Simulation summary

LaRhH2 [P4/mmm, tetragonal] by r2SCAN meta-GGA => mean Bader charge on lanthanum atoms 1.56 e, mean Bader charge on rhodium atoms -0.80 e, mean Bader charge on hydrogen atoms -0.38 e
K2LiU2S6 [C2/m, monoclinic] by r2SCAN+rVV10 => mean Bader charge on potassium atoms 0.82 e, mean Bader charge on lithium atoms 0.91 e, mean Bader charge on uranium atoms 2.16 e, mean Bader charge on sulfur atoms -1.15 e
HgIn4Br4 [C2/m] by r2SCAN+rVV10 => mean Bader charge on mercury atoms -0.10 e, mean Bader charge on indium atoms 0.71 e, mean Bader charge on bromine atoms -0.68 e
Sc2PdS [Cmcm, orthorhombic] by r2SCAN meta-GGA => mean Bader charge on scandium atoms 1.62 e, mean Bader charge on palladium atoms -1.64 e, mean Bader charge on sulfur atoms -1.60 e
CuTa4S8 [P-1, triclinic] by r2SCAN+rVV10 => mean Bader charge on copper atoms 0.57 e, mean Bader charge on tantalum atoms 1.79 e, mean Bader charge on sulfur atoms -0.96 e
Y2Rh2Zn [Immm, orthorhombic] by r2SCAN meta-GGA => mean Bader charge on yttrium atoms 1.63 e, mean Bader charge on rhodium atoms -1.56 e, mean Bader charge on zinc atoms -0.15 e
SrLa5Mg6 [Immm, orthorhombic] by r2SCAN meta-GGA => mean Bader charge on strontium atoms 1.11 e, mean Bader charge on lanthanum atoms 0.63 e, mean Bader charge on magnesium atoms -0.71 e
CoRhGa2 [Fm-3m, cubic] by r2SCAN meta-GGA => mean Bader charge on cobalt atoms -0.07 e, mean Bader charge on rhodium atoms -0.93 e, mean Bader charge on gallium atoms 0.50 e